With r²SCAN + Boltzmann transport with a constant relaxation time, we obtain for hexagonal Pd2Ge (P-62m) (r2SCAN structure) (remark: this method missed its lab check on Hall coefficients for a constant mean free path; the mean Hall coefficient's sign depends on the scattering that is assumed) an ordinary Hall effect (OHE) coefficient in a weak a-axis magnetic field at 295 K (negative for electrons) of 2.01 ×10⁻¹⁰ m³/C, a RH (ordinary, B → 0, B ∥ c, T = 295 K, negative if electron-like) of -4.96 ×10⁻¹⁰ m³/C and an ordinary Hall coefficient R0 in the weak-field limit at 295 K, averaged over directions (negative for electron-like carriers) of -0.312 ×10⁻¹⁰ m³/C.
With PBEsol + Boltzmann transport with a constant relaxation time, we obtain for Zr2Ni3Si4 (Cmce, no. 64) (r2SCAN structure, axes a < c < b) (remark: the same calculation in r2SCAN missed its lab check on Hall coefficients for a constant mean free path; a component's sign depends on the scattering that is assumed; so anisotropic that a polycrystal's value can lie far from the mean) an ordinary Hall effect (OHE) coefficient in a weak a-axis magnetic field at 295 K (negative for electrons) of 14.6 ×10⁻¹⁰ m³/C, a 295 K ordinary Hall coeff. (low field, B along b, − for electrons, + for holes) of 3.07 ×10⁻¹⁰ m³/C, a RH (ordinary, B → 0, B ∥ c, T = 295 K, negative if electron-like) of 0.941 ×10⁻¹⁰ m³/C and an ordinary Hall coefficient R0 in the weak-field limit at 295 K, averaged over directions (negative for electron-like carriers) of 6.21 ×10⁻¹⁰ m³/C.
With PBEsol + Boltzmann transport with a constant mean free path, we obtain for vanadium aluminum carbide MAX phase (P63/mmc, no. 194) (r2SCAN structure) (remark: the same calculation in r2SCAN missed its lab check; a component's sign depends on the scattering that is assumed; so anisotropic that a polycrystal's value can lie far from the mean) an ordinary Hall effect (OHE) coefficient in a weak a-axis magnetic field at 295 K (negative for electrons) of -0.589 ×10⁻¹⁰ m³/C, a RH (ordinary, B → 0, B ∥ c, T = 295 K, negative if electron-like) of 0.650 ×10⁻¹⁰ m³/C and an ordinary Hall coefficient R0 in the weak-field limit at 295 K, averaged over directions (negative for electron-like carriers) of -0.176 ×10⁻¹⁰ m³/C.
Calculations on Cu2ScAl (Fm-3m, no. 225) (r2SCAN structure) with HSE06 + Boltzmann transport with a constant relaxation time (remark: the same calculation in r2SCAN missed its lab check on Hall coefficients for a constant mean free path) yield a low-field Hall coefficient R0 at T = 295 K of 0.239 ×10⁻¹⁰ m³/C.
Calculations on silver(II) oxide (AgO) (P42/mmc, no. 131) (r2SCAN structure) with r²SCAN+SOC + Boltzmann transport with a constant mean free path (remark: the same calculation in r2SCAN missed its lab check) yield an ordinary Hall effect (OHE) coefficient in a weak a-axis magnetic field at 295 K (negative for electrons) of -2.07 ×10⁻¹⁰ m³/C, a RH (ordinary, B → 0, B ∥ c, T = 295 K, negative if electron-like) of 1.32 ×10⁻¹⁰ m³/C and an ordinary Hall coefficient R0 in the weak-field limit at 295 K, averaged over directions (negative for electron-like carriers) of -0.942 ×10⁻¹⁰ m³/C.
Calculations on Heusler MgNi2In with r²SCAN + Boltzmann transport with electron-phonon scattering (remark: this method missed its lab check on Hall coefficients for a constant mean free path; may not be converged; the functionals disagree on the Hall coefficient's sign) yield a low-field Hall coefficient R0 at T = 295 K of 0.106 ×10⁻¹⁰ m³/C and a lattice-scattering-limited Hall mobility at 295 K of 1.7 cm² V⁻¹ s⁻¹.
With PBEsol + Boltzmann transport with a constant relaxation time, we obtain for Li2IrGa (F-43m) (r2SCAN structure) (remark: the same calculation in r2SCAN missed its lab check on Hall coefficients for a constant mean free path; the mean Hall coefficient's sign depends on the scattering that is assumed) a low-field Hall coefficient R0 at T = 295 K of 0.189 ×10⁻¹⁰ m³/C.
With PBEsol + Boltzmann transport with a constant mean free path, we obtain for Ni5Ge3 (C2/c, no. 15) (r2SCAN structure, axes c < b < a) (remark: the same calculation in r2SCAN missed its lab check) an ordinary Hall coefficient R0 in the weak-field limit at 295 K, averaged over directions (negative for electron-like carriers) of 0.536 ×10⁻¹⁰ m³/C.
With HSE06 + Boltzmann transport with a constant mean free path, we obtain for Rh5Si3 (Pbam, no. 55) (r2SCAN structure, axes c < a < b) (remark: the same calculation in r2SCAN missed its lab check) an ordinary Hall effect (OHE) coefficient in a weak a-axis magnetic field at 295 K (negative for electrons) of 2.42 ×10⁻¹⁰ m³/C, a 295 K ordinary Hall coeff. (low field, B along b, − for electrons, + for holes) of 1.97 ×10⁻¹⁰ m³/C, a RH (ordinary, B → 0, B ∥ c, T = 295 K, negative if electron-like) of 0.006 ×10⁻¹⁰ m³/C and an ordinary Hall coefficient R0 in the weak-field limit at 295 K, averaged over directions (negative for electron-like carriers) of 1.47 ×10⁻¹⁰ m³/C.
With HSE06 + Boltzmann transport with a constant relaxation time, we obtain for LuCuSn (P63mc, no. 186) (r2SCAN structure) (remark: the same calculation in r2SCAN missed its lab check on Hall coefficients for a constant mean free path; the mean Hall coefficient's sign depends on the scattering that is assumed; so anisotropic that a polycrystal's value can lie far from the mean) an ordinary Hall effect (OHE) coefficient in a weak a-axis magnetic field at 295 K (negative for electrons) of 15.4 ×10⁻¹⁰ m³/C, a RH (ordinary, B → 0, B ∥ c, T = 295 K, negative if electron-like) of 24.3 ×10⁻¹⁰ m³/C and an ordinary Hall coefficient R0 in the weak-field limit at 295 K, averaged over directions (negative for electron-like carriers) of 18.4 ×10⁻¹⁰ m³/C.
With PBEsol + Boltzmann transport with electron-phonon scattering, we obtain for YPtP (P-6m2) (remark: the same calculation in r2SCAN missed its lab check on Hall coefficients for a constant mean free path) an ordinary Hall effect (OHE) coefficient in a weak a-axis magnetic field at 295 K (negative for electrons) of -0.936 ×10⁻¹⁰ m³/C, a RH (ordinary, B → 0, B ∥ c, T = 295 K, negative if electron-like) of 13.5 ×10⁻¹⁰ m³/C, an ordinary Hall coefficient R0 in the weak-field limit at 295 K, averaged over directions (negative for electron-like carriers) of 3.89 ×10⁻¹⁰ m³/C and a Hall mobility μH limited by electron-phonon scattering (T = 295 K, from orientationally averaged quantities) of 13 cm² V⁻¹ s⁻¹.
Calculations on CsK2 (P63/mmc, no. 194) (r2SCAN structure) with r²SCAN+SOC + Boltzmann transport with a constant mean free path (remark: the same calculation in r2SCAN missed its lab check) yield an ordinary Hall effect (OHE) coefficient in a weak a-axis magnetic field at 295 K (negative for electrons) of -6.58 ×10⁻¹⁰ m³/C, a RH (ordinary, B → 0, B ∥ c, T = 295 K, negative if electron-like) of -0.588 ×10⁻¹⁰ m³/C and an ordinary Hall coefficient R0 in the weak-field limit at 295 K, averaged over directions (negative for electron-like carriers) of -4.58 ×10⁻¹⁰ m³/C.